Computed values

We ran harmonic transition-state theory on r²SCAN+rVV10//rev-vdW-DF2 on the reaction cyclo[CH2CH2CH2CH2CH2]* → cyclo[CH2CH2CH2CH2CH]* + H* on Al-terminated Ni2Al3(10-11) (remark: the same calculation in rev-vdW-DF2 missed its lab check on barriers) and found that its log10(kf/s⁻¹) at 200 °C is 2.5, its log10(kf/s⁻¹) at 300 °C is 4.1, its log10(kf/s⁻¹) at 400 °C is 5.2, its log10 of the backward rate constant in site⁻¹ s⁻¹ at 300 °C and unit coverages is -0.7 and its base-10 logarithm of the reactive sticking coefficient at 300 °C is -8.0. When the band of the symmetric N-H stretch of weakly hydrogen-bonded NH2 bonded to Ga (6 modes per cell) on GaN(0001) covered by 3/4 ML NH2 + 1/4 ML NH3 at Ga atop sites (supercell cross-section 1.0 nm²) is calculated with r²SCAN+rVV10 (remark: not checked against measurements; the slab has an unscreened polarization field), the IIR per cell (E ⊥ surface) is 0.7 km/mol. When a free-standing 0.77 nm thick (010) film of RhSi [Pnma] (5 atomic layers, 300 K, current along [100]) is calculated with RPBE on rescaled r²SCAN geometries (remark: not checked against measurements; functionals differ widely on its moments), the ballistic conductance per unit width for a Fermi level shift of -0.2 eV is 3.13 G₀/nm, the ballistic conductance per unit width for a Fermi level shift of -0.1 eV is 3.95 G₀/nm, the ballistic conductance per unit width for a Fermi level shift of +0.1 eV is 3.12 G₀/nm and the ballistic conductance per unit width for a Fermi level shift of +0.2 eV is 2.97 G₀/nm. We ran DD-PBE0 on HSE06 geometries on the Li_i-In_Hf associate in monoclinic hafnia [P21/c, no. 14] (charge -1, spin 1/2, about C1 symmetry, nucleus: Hf with 7 O at 2.08 to 2.24 Å, 3.23 Å from the atom with the most spin) (remark: this charge is never the stable one) and found that its Voronoi spin population of the atom is 0.147 electrons. When an O atom (bonded to 2 Ga and 2 Zn; 3.45 Å from the defect) at an O vacancy (charge 0; the missing O was bonded to 1 In, 1 Ga and 1 Zn; nearest metals Ga at 1.7 Å, Zn at 1.8 Å, Zn at 2.6 Å, In at 2.9 Å and Ga at 3.7 Å) in amorphous oxide with a metal composition of In:Ga:Zn = 2:1:2 is calculated with r²SCAN (remark: not checked against measurements; a learned potential made the glass; with the core hole its sign may differ), the O 1s BE shift (initial state only) vs. mean O BE of the defect-free film is -0.01 eV and the initial-state O 1s core-level shift (CLS) from the same atom's binding energy in the pristine structure is -0.17 eV. We ran r²SCAN-D4//ωB97X-D3(BJ) on the formation of Ta(GeH2CH3)(CH3)2Cl2 from Ta(CH3)3Cl2 and GeH2 via gas-phase insertion (remark: the same calculation in ωB97M-V missed its lab check on transition metals' reaction enthalpies) and found that its molar reaction enthalpy ΔrH at T = 298 K is -182.8 kJ/mol. We ran HSE on the N_O-Mg_Zr associate in monoclinic zirconium dioxide (charge 0, spin 1/2, on the O site with 3 Zr at a mean 2.09 Å, about C1 symmetry, nucleus: Zr with 6 O at 2.11 to 2.22 Å and 1 N at 2.24 Å, 2.24 Å from the atom with the most spin) (remark: the isotropic part is numerically unsure by about 3 MHz; the isotropic part lacks core polarization) and found that its smallest-magnitude principal value of the ⁹¹Zr hyperfine tensor is 13.9 MHz, its ⁹¹Zr principal hyperfine coupling constant of intermediate magnitude is 14.8 MHz and its ⁹¹Zr principal hyperfine coupling constant of largest magnitude is 16.5 MHz. We ran CCSD(T)//ωB97X-D3(BJ) on the gas-phase ion-pair formation e⁻ + SnH2(NMe2)2 → SnH(NMe2)2⁺ + H⁻ + e⁻ (remark: not checked against measurements) and found that its thermochemical reaction threshold ΔE(0 K) is 8.52 eV. We ran RPBE//rev-vdW-DF2 on the reaction RuCl4* → RuCl3* + Cl* on Al-terminated RuAl(100) precovered with 16.7 H per nm² (1.07 nm² cell) (remark: the layer rearranges into a higher form than its reference, and a lower one may exist; any barrier to entering the layer is left out) and found that its TS energy vs. gas-phase reactant is -4.51 eV. We ran r²SCAN+rVV10 on the band of the bend of OH bonded to Si (mixed with the rock of CH3 bonded to Si; the lower in wavenumber of 2 such; one mode per cell) at the reacting site after the step O-H* + SiMe3(NMe2) → O-SiMe3* + HNMe2 on α-quartz SiO2(0001) slab with geminal silanols at 9.7 per nm² (supercell cross-section 1.4 nm²) (remark: not checked against measurements; the product may have lower forms) and found that its IIR per cell (E ⊥ surface) is 23 km/mol. When an In atom (bonded to 4 O; 2.62 Å from the defect) at interstitial H (charge +1; as a hydroxyl; nearest metals Ga at 2.5 Å, In at 2.6 Å, In at 2.7 Å, Ga at 2.9 Å and Zn at 3.0 Å) in amorphous oxide with a metal composition of In:Ga:Zn = 1:1:2 is calculated with r²SCAN (remark: not checked against measurements; a learned potential made the glass; without the cell's charged background, about 0.2 eV higher per unit of positive charge; with the core hole its sign may differ), the In 1s BE shift (initial state only) vs. mean In BE of the defect-free film is 0.71 eV and the initial-state In 1s core-level shift (CLS) from the same atom's binding energy in the pristine structure is 0.27 eV. We ran r²SCAN+rVV10 on HBr-adsorbed anatase TiO2(001) (7.0 HBr/nm², initially bare) (1.28 nm^2 surface supercell) (remark: a rebuilt layer, which a real surface needn't reach; from a provisional projection; the starting surface has a lower form) and found that its mean ICOHP per H-O bond, added H with 1 O neighbors is -8.79 eV and its mean BO(H–O) by ICOBI, added H bonded to 1 O is 0.71. When S on Si's site next to Se on Si's site in diamond cubic Si [Fd-3m] (charge +1, spin 1/2, about C3v symmetry) is calculated with PBEsol on HSE06 geometries (remark: probably depends on the cell's size; sensitive to the k-mesh), the total spin population on the S atoms is 0.02 electrons, the total spin population on the Se atoms is 0.02 electrons and the total spin population on the Si atoms is 0.96 electrons. When Mo_Ga in GaP (gallium(III) phosphide) (net charge -1 e) is calculated with r²SCAN (remark: such values missed their lab check, which had only other elements; one k-point can split like atoms by about 0.3 eV), the mean initial-state P 2p binding energy shift of 4 atoms at 2.3 Å from the defect centre, relative to the pristine crystal is -0.56 eV, the mean initial-state Ga 2p binding energy shift of 9 atoms at 3.8 Å from the defect centre, relative to the pristine crystal is -0.38 eV and the mean initial-state Ga 2p binding energy shift of 2 atoms at 3.9 Å from the defect centre, relative to the pristine crystal is -0.37 eV. When diffusion of the pair of substitutional Mo and a vacancy on Ni sites along the Σ5 (310)[001] symmetric tilt grain boundary in CsCl-type NiAl is calculated with r²SCAN (remark: not checked against measurements), the defect segregation energy, E_seg, from the NiAl bulk to the boundary (negative for attraction) is -1.14 eV. We ran LAK on r²SCAN geometries on an O atom (bonded to 4 In; 3.60 Å from the defect) at an O vacancy with one H 2.6 Å away (charge -1; as H on metal; the missing O was bonded to 2 In and 1 Zn; the metals nearest to the vacant site are In at 1.5 Å, In at 1.9 Å, Zn at 3.3 Å, Zn at 3.4 Å and Zn at 3.5 Å) in InGaZnO4 (amorphous, low density, 5.53 g/cm³) (remark: such values missed their lab check; a learned potential made the glass; the structure isn't a minimum in HSE06; metals trap two of the electrons, and in HSE06 such forms are almost never as stable as charge +1) and found that its nuclear quadrupole coupling constant C_Q of ¹⁷O is 2.15 MHz.